Computed values

When a two-dimensional (2D) nanosheet of monoclinic GaIn3Se3S (Pm) (2 layers thick) is calculated with DFT (LDA), the hole mass (harmonic mean over directions) is 3.550 m_e. When a neutral native Os interstitial in trigonal FeOsBaO6 (P312) (27 atoms per supercell) is calculated with DFT-r2SCAN (remark: doubtful), the density of states within about 0.4 eV of the Fermi level is 0.226 states/eV per atom, the spin polarisation near the Fermi level is 12.48 %, the net spin moment of the cell is 12 μB and the largest spin moment on one atom is 3.750 μB. When orthorhombic FeCdCs4F8 (Cmmm) is calculated with MS1 (remark: doubtful: it includes the strain energy of another functional's geometry), the formation energy is -2.5 eV per atom. When the (10-10) surface plane of rhombohedral Rh2V3Ta3 (R32) (4.0 Å slab) is calculated with DFT-r2SCAN, the mean distance to the nearest neighbour is 2.452 Å, the distance between the film's outermost nuclei is 2.826 Å and the shortest distance between two atoms is 2.310 Å. When orthorhombic Zr2CaSrO6 (Pmn21) is calculated with BLYP, the electron effective mass is 0.83 electron masses. When a Zr-for-Hf substitution in rhombohedral Al3Pd4Hf (R-3m) (1-in-4 replacement) is calculated with DFT-r2SCAN, the substitution energy is 0.0 eV. We ran r2SCAN+D3(BJ) on a Ge-for-P substitution (site 2 of 5) in monoclinic Ga2In4P5As (Cm) (1-in-15 replacement) and found that its substitution energy is 1.8 eV. We ran DFT (LDA) on the (11-20) surface of CsHgBiF6 (P312) (6.2 Å film) and found that its electron affinity is 2.9 eV. We ran DFT-PBEsol on orthorhombic GaY3S6 (Cmc21) and found that its formation energy is -1.8 eV per atom. When a Cd-for-In substitution in monoclinic Bi2In2Cu (C2/c) (1-in-12 replacement) is calculated with DFT (LDA) (remark: doubtful: it includes the strain energy of another functional's geometry), the substitution energy is 0.1 eV. When a neutral In-on-Y antisite in Y2Zn2In (P4/mbm) (30-atom cell) is calculated with DFT-r2SCAN, the mean outward shift of the defect site's first shell of neighbours is -0.005 Å and the largest shift of a host atom is 0.082 Å. We ran DFT (LDA) on a (11-20) slab of HgMgI2 (approximately 8 Å thick, indexed in the unit cell of the ordered structure) and found that its ionization energy is 5.2 eV. When a Cd-for-Na substitution (site 2 of 2) in rhombohedral BiTaNa2O6 (R3) (1-in-8 replacement) is calculated with DFT-r2SCAN, the substitution energy is 1.2 eV. When a neutral Ba interstitial in Ba3MgTaNbO9 (P3m1) (30-atom cell, from the pure elements) is calculated with PET-OMat-S (machine-learned potential), the formation energy is 7.9 eV. When MgHgGePbP4 (I-4) is calculated with DFT-r2SCAN, the volume is 24 Å³ per atom. When Ni2AlSiGe2 (P1) is calculated with DFT-r2SCAN, the density is 6.360 g/cm³, the mean distance to the nearest neighbour is 2.411 Å, the lattice constant a is 5.599 Å, the lattice constant b is 5.600 Å, the lattice constant c is 5.984 Å and the mean distance from Ge to its 4 nearest neighbours is 2.454 Å.